Simulation summary

| Formula | System | Theory | Result |
|---|---|---|---|
| AlN (aluminium nitride) | defect pair of a boron dopant on an aluminum site and an oxygen dopant on a nitrogen site (BAl–ON), Cs-symmetric defect, net charge +1 | PBEsol at r2SCAN's lattice | mean separation of the defect's boron atom from 3 neighbouring nitrogen atoms 1.529 Å; mean separation of the defect's oxygen atom from 3 neighbouring aluminum atoms 1.841 Å |
| beta-trisilicon tetranitride | defect pair of a boron dopant on a silicon site and a nitrogen-site vacancy (BSi–VN), Cs-symmetric defect, net charge +2 | HSE06 at r2SCAN's lattice | mean separation of the defect's boron atom from 3 neighbouring nitrogen atoms 1.487 Å |
| GaN (gallium mononitride) | defect pair of a boron dopant on a gallium site and a fluorine dopant on a nitrogen site (BGa–FN), Cs-symmetric defect, net charge +2 | HSE06 at r2SCAN's lattice | mean separation of the defect's boron atom from 3 neighbouring nitrogen atoms 1.527 Å; mean separation of the defect's fluorine atom from 3 neighbouring gallium atoms 2.100 Å |